DFT results

r2SCAN+SOC predicts that Fe2InNb in P4/mmm has a MAE/V of 1.18 MJ/m³ and a MCA energy of 0.23 meV per magnetic atom.

r2SCAN+SOC gives Mn6Si5 in Ibam a MAE/V of 0.29 MJ/m³, a MCA energy of 0.041 meV per magnetic atom, a magnetocrystalline anisotropy field μ₀H_A of 0.56 T, a hardness parameter κ of 0.47 and a BH_max limit of 327 kJ/m³.

r2SCAN+SOC predicts that AlFe5V4 in P4/mmm has a MAE/V of -0.082 MJ/m³ and a MCA energy of -0.0070 meV per magnetic atom.

r2SCAN+SOC gives Co3Hf2Sc2 in R-3m a MAE/V of -0.034 MJ/m³ and a MCA energy of -0.0086 meV per magnetic atom.

r2SCAN+SOC predicts that FeB2 in P63/mmc has a MAE/V of 1.16 MJ/m³ and a MCA energy of 0.17 meV per magnetic atom.

r2SCAN+SOC predicts that Mn2RhCu in Pmm2 has a MAE/V of 0.30 MJ/m³ and a MCA energy of 0.051 meV per magnetic atom.

r2SCAN+SOC predicts that C7H14MnO12 in P-1 has a MAE/V of 0.0027 MJ/m³.

r2SCAN+SOC gives WFeSi in Pnma a MAE/V of 5.86 MJ/m³ and a MCA energy of 1.4 meV per magnetic atom.

r2SCAN+SOC predicts that W2CrFe3 in R-3m has a MAE/V of -10.4 MJ/m³ and a MCA energy of -1.6 meV per magnetic atom.

r2SCAN+SOC predicts that NbSn4V in I4/mcm has a MAE/V of -0.026 MJ/m³ and a MCA energy of -0.011 meV per magnetic atom.

r2SCAN+SOC gives CaIr2NbV in I-4m2 a MAE/V of 0.82 MJ/m³ and a MCA energy of 0.50 meV per magnetic atom.

r2SCAN+SOC gives FeMnNbSn in F-43m a MAE/V of 0.059 MJ/m³ and a MCA energy of 0.011 meV per magnetic atom.

r2SCAN+SOC predicts that Mn5Si3 in I4/mcm has a MAE/V of 0.13 MJ/m³, a MCA energy of 0.017 meV per magnetic atom, a magnetocrystalline anisotropy field μ₀H_A of 0.21 T, a hardness parameter κ of 0.25 and a BH_max limit of 231 kJ/m³.

r2SCAN+SOC predicts that Al2Co2Fe2IrNi in P-4m2 has a MAE/V of -0.65 MJ/m³ and a MCA energy of -0.079 meV per magnetic atom.

r2SCAN+SOC predicts that CuNi6Zn2 in C2/m has a MAE/V of 0.32 MJ/m³, a MCA energy of 0.049 meV per magnetic atom, a magnetocrystalline anisotropy field μ₀H_A of 3.6 T, a hardness parameter κ of 2.83 and a BH_max limit of 10 kJ/m³.

r2SCAN+SOC gives Al3FeMn2 in P4/mmm a MAE/V of 0.34 MJ/m³, a MCA energy of 0.056 meV per magnetic atom, a magnetocrystalline anisotropy field μ₀H_A of 2.0 T, a hardness parameter κ of 1.51 and a BH_max limit of 37 kJ/m³.

r2SCAN+SOC gives FeCoP in P-62m a MAE/V of 0.025 MJ/m³ and a MCA energy of 0.0051 meV per magnetic atom.

r2SCAN+SOC gives FeIr5 in Amm2 a MAE/V of 5.12 MJ/m³, a MCA energy of 2.7 meV per magnetic atom, a magnetocrystalline anisotropy field μ₀H_A of 30 T, a hardness parameter κ of 5.91 and a BH_max limit of 37 kJ/m³.

r2SCAN+SOC predicts that Ba2NSnSr in P4/mmm has a MAE/V of 0.12 MJ/m³ and a MCA energy of 0.057 meV per magnetic atom.

r2SCAN+SOC predicts that MnZn2 in I41/amd has a MAE/V of -0.48 MJ/m³ and a MCA energy of -0.12 meV per magnetic atom.

r2SCAN+SOC predicts that Cr2Se3 in P-31c has a MAE/V of 0.0013 MJ/m³ and a MCA energy of 0.0004 meV per magnetic atom.

r2SCAN+SOC gives Co4ZnAl5 in P4/mmm a MAE/V of -0.016 MJ/m³ and a MCA energy of -0.0031 meV per magnetic atom.

r2SCAN+SOC gives FeIrRh4 in Pmmm a MAE/V of 0.63 MJ/m³ and a MCA energy of 0.32 meV per magnetic atom.

r2SCAN+SOC predicts that CrRh2Ru in Pmm2 has a MAE/V of 0.38 MJ/m³ and a MCA energy of 0.13 meV per magnetic atom.